Computed values

At the r2SCAN level, dissolved Na in ZrN (No. 225) (chemical-potential range limited by precipitation of the pure elements or by vacancies forming spontaneously, without other compounds as competing phases) (remark: not checked against measurements) shows an equilibrium Ea for interstitial diffusion from the ground-state site, Zr-rich of 8.46 eV and an equilibrium Ea for interstitial diffusion from the ground-state site, N-rich of 10.67 eV. According to optB86b-vdW on r²SCAN geometries, dissolved Cu in TaC (Fm-3m) (rich limits set by the pure elements or spontaneous vacancies, ignoring other compounds) (remark: not checked against measurements) has an equilibrium Ea for interstitial diffusion from the ground-state site, Ta-rich of 6.18 eV and an equilibrium Ea for interstitial diffusion from the ground-state site, C-rich of 6.03 eV. According to PBEsol on r²SCAN geometries, dissolved Ta in Ti5Si3 (No. 193) (chemical-potential range limited by precipitation of the pure elements or by vacancies forming spontaneously, without other compounds as competing phases) (remark: not checked against measurements) has an equilibrium Ea for interstitial diffusion from the ground-state site, Ti-rich of 3.54 eV and an equilibrium Ea for interstitial diffusion from the ground-state site, Si-rich of 4.89 eV. At the RPBE on r²SCAN geometries level, dissolved W in Ta2N (No. 162) (chemical-potential range limited by precipitation of the pure elements or by vacancies forming spontaneously, without other compounds as competing phases) (remark: not checked against measurements; a lower, disordered structure isn't counted; this route is in doubt) shows an equilibrium Ea for interstitial diffusion from the ground-state site, Ta-rich of 8.35 eV and an equilibrium Ea for interstitial diffusion from the ground-state site, N-rich of 9.52 eV. According to r2SCAN, dissolved Cu in NiSi (No. 62) (chemical-potential range limited by precipitation of the pure elements or by vacancies forming spontaneously, without other compounds as competing phases) (remark: not checked against measurements) has an equilibrium Ea for interstitial diffusion from the ground-state site, Ni-rich of 3.19 eV and an equilibrium Ea for interstitial diffusion from the ground-state site, Si-rich of 2.84 eV. According to optB86b-vdW on r²SCAN geometries, dissolved Li in Ti2N (No. 136) (chemical-potential range limited by precipitation of the pure elements or by vacancies forming spontaneously, without other compounds as competing phases) (remark: not checked against measurements; this route is in doubt) has an equilibrium Ea for interstitial diffusion from the ground-state site, Ti-rich of 1.38 eV and an equilibrium Ea for interstitial diffusion from the ground-state site, N-rich of 3.55 eV.